Formula & Symmetry & System & Method & Remark & Result \\
\hline
cubic Ga₁₂PdY₄ & Im3̄m & r²SCAN geometry & r2SCAN+SOC + Boltzmann transport with a constant relaxation time & the same calculation in r2SCAN missed its lab check on Hall coefficients for a constant mean free path & low-field ordinary Hall constant at 295 K (positive if hole-like) 4.04 ×10⁻¹⁰ m³/C \\
A15 Nb₃Pt & - & r²SCAN geometry & PBEsol + Boltzmann transport with a constant mean free path & the same calculation in r2SCAN missed its lab check; the lattice has imaginary phonons at 295 K in one or more functionals; the mean Hall coefficient's sign depends on the scattering that is assumed & low-field ordinary Hall constant at 295 K (positive if hole-like) -1.92 ×10⁻¹⁰ m³/C \\
GeP3 & R-3m & r2SCAN structure & r2SCAN+SOC + Boltzmann transport with a constant mean free path & the same calculation in r2SCAN missed its lab check & ordinary Hall effect (OHE) coefficient in a weak a-axis magnetic field at 295 K (negative for electrons) -2.19 ×10⁻¹⁰ m³/C; low-field ordinary RH (295 K, H ∥ c) -2.29 ×10⁻¹⁰ m³/C; ordinary RH at 295 K (low-field limit, directional average, negative if electron-like) -2.22 ×10⁻¹⁰ m³/C \\
Ni3Sn & P63/mmc & r2SCAN structure & r2SCAN+SOC + Boltzmann transport with a constant mean free path & the same calculation in r2SCAN missed its lab check; the mean Hall coefficient's sign depends on the scattering that is assumed; so anisotropic that a polycrystal's value can lie far from the mean & ordinary Hall effect (OHE) coefficient in a weak a-axis magnetic field at 295 K (negative for electrons) -2.72 ×10⁻¹⁰ m³/C; low-field ordinary RH (295 K, H ∥ c) 0.327 ×10⁻¹⁰ m³/C; ordinary RH at 295 K (low-field limit, directional average, negative if electron-like) -1.71 ×10⁻¹⁰ m³/C \\